Simulation summary

DFT-r2SCAN gives the (112̄0) face of Mo₂Ru₃Ni (space group #187) (5.4-Å-thick slab) a density of states N(E) averaged over approximately EF ± 0.2 eV of 1.071 states/eV per atom, a degree of spin polarisation around EF of -13.22 % and a largest local spin magnetic moment μ_spin of 0.851 μ_B.
PET-MAD-S 1.6 (machine-learned potential) predicts that ZrNb₄VIr₂ (space group #115) has a Debye temperature ΘD from the average sound velocity of 324.6 K.
DFT-PBEsol gives Pb₄Sn₂Se₃Te₃ (space group #1) a lattice constant a of 4.394 Å, a lattice parameter b of 7.596 Å and a c of 11.66 Å.
HISS predicts that the (10-11) surface of ilmenite-type ZnTiO3 (space group R-3) (12.5 Å film) has a valence band maximum below the vacuum level of 8.39 eV.
HISS predicts that Bi substituting for Ru in Sr2TiRuO6 (space group Fm-3m) (1 in 4) has a net spin magnetic moment per cell of 7 μ_B and a largest local spin magnetic moment μ_spin of 1.815 μ_B.
DFT-HSE06 gives Cd₄SnGeO₈ (space group #12) a calculated largest eigenvalue gap in the neighborhood of the Fermi level of 1.835 eV and a calculated energy gap between occupied and unoccupied states of 1.835 eV.
DFT-HSE06 predicts that a sheet of MnSbTe (space group P3m1) (2 layers) has a calculated energy band gap of 0.00 eV.
DFT (LDA) predicts that a Bi_{Hg} center in Ag₂HgSnSe₂Te₂ (space group #42) (site fraction 1/4) has a density of states N(E) averaged over approximately EF ± 0.4 eV of 0.168 states/eV per atom.
DFT (LDA) gives the (101̄0) face of MgSc₂N (space group #194) (5.5-Å-thick slab) (remark: doubtful: it includes the strain energy of another functional's geometry) an E_surf of 1.53 J/m2.
DFT-HSE06 gives the (101̄0) face of Fe₂Co (space group #164) (13.7-Å-thick slab) a net spin moment of 2.52 μB per atom.
DFT-r2SCAN predicts that a Ge_{Sn} center in Sr₃In₂Sn₂ (space group #71) (site fraction 1/10) has a density of states N(E) averaged over approximately EF ± 0.4 eV of 0.306 states/eV per atom.
DFT-HSE06 gives the (0 0 1) face of Sc₃As₂S (space group #71) (11.3-Å-thick slab) (remark: doubtful: it includes the strain energy of another functional's geometry) an E_surf of 1.53 J/m2.
r2SCAN+D3(BJ) predicts that an isolated sheet of bismuth bromide (BiBr₃) (space group #14) (number of layers: 1) has a CBM depth below vacuum of 4.09 eV.
revTPSS predicts that Ir₄Sb₄Se₃S (space group #146) (remark: doubtful: it includes the strain energy of another functional's geometry) has an energy relative to the composition-weighted average of IrSbSe and IrSbS in their P213 forms of 7.875 meV atom⁻¹.
r2SCAN+rVV10 predicts that the (1 0 1) face of Hf₅Ru₄Ni (space group #123) (12.5-Å-thick slab) (remark: doubtful: it includes the strain energy of another functional's geometry) has an E_surf of 3.10 J/m2.
DFT-PBEsol gives LuAu₄ (space group #87) a formation energy of -0.61 eV per atom.